| compound | space group | system | theory | remark | result |
|---|---|---|---|---|---|
| monoclinic LaTaO4 | P21/c | neutral Cu interstitial, 24-atom cell, from the pure elements | vdW-DF-cx | doubtful: it includes the strain energy of another functional's geometry | energy of formation 3.24 eV |
| W-Ni compound W₃Ni | Pm3̄m | (111) face, 6.7 Å thick | optB88-vdW | - | electronic density of states near the Fermi level (within about 0.2 eV) 1.210 states/eV per atom |
| SnGeS2Se2 | Pm | - | DFT-r2SCAN | doubtful | harmonic mean of the directional hole effective masses 0.562 m_0 |
| Ni₆SiSe₂ | I4mm | (100) face, 3.5 Å thick | DFT-PBEsol | - | average distance from each atom to its closest neighbor 2.272 Å; slab thickness between the outermost nuclei 3.326 Å; minimum nearest-neighbour distance 2.230 Å |
| scandium gallium aluminum nitride ScGaAlN₃ | Imm2 | point defect V_Ga×, 30-atom host supercell | DFT (LDA) | doubtful: the moment doesn't fit the electron count, so bands are partly filled on this k-mesh | total magnetic moment per cell 1.361 μB; highest spin moment of any atom 0.179 μB |
| Cu-Sn compound Cu₃Sn | Pmmn | (100) face, 6.5 Å thick | DFT-PBEsol | - | E_vac − E_F 4.59 eV |
| TaNbW₂SSe₇ | Pm | - | PET-OMat-S (machine-learned potential) | doubtful: it includes the strain energy of another functional's geometry | enthalpy of mixing ΔH_mix from the Pm end members Nb₂W₂SSe₇ and Ta₂W₂SSe₇ -0.614 meV atom⁻¹ |
| β-GaAlO₃ | - | (001) face, 22.4 Å thick | DFT-PBE | - | average distance from each atom to its closest neighbor 1.851 Å; slab thickness between the outermost nuclei 21.15 Å; minimum nearest-neighbour distance 1.776 Å |
| Li-Ga compound Li₂Ga | Cmcm | (010) face, 14.0 Å thick | DFT (LDA) | - | theoretical energy band gap 0.00 eV |
| palladium sulfide Pd₄S | P4̄2₁c | (001) face, 8.3 Å thick | DFT-PBEsol | - | surface energy 1.57 J/m^2 |
| palladium sulfide PdS₂ | Pbca | point defect Rh_Pd, 1/8 substitution | DFT (LDA) | - | electronic density of states near the Fermi level (within about 0.4 eV) 0.579 states/eV per atom |
| indium gallium aluminum antimonide In₂Ga₃AlSb₆ | Pm | - | DFT (LDA) | - | crystal density 5.535 g/cm3; average distance from each atom to its closest neighbor 2.660 Å; lattice constant a 7.604 Å; b lattice parameter 4.394 Å; lattice constant c 10.74 Å; ∠(a, c) of the conventional cell 90.07 deg |
| FeSi-type RuGe | - | (001) face, 4.8 Å thick | DFT-PBEsol | - | surface energy 1.54 J/m^2 |
| Cd3SeTe2 | I-4m2 | (100) surface, 9.0 Å film | HSE06@PBE | - | theoretical energy band gap 2.01 eV |
| HfZr3N4 | P-3m1 | - | PET-OMAD-S (machine-learned potential) | - | bulk elastic modulus 230 GPa |
| tetragonal NaBH₄ | P4₂/nmc | - | DFT-PBEsol | - | theoretical smallest direct gap 6.062 eV |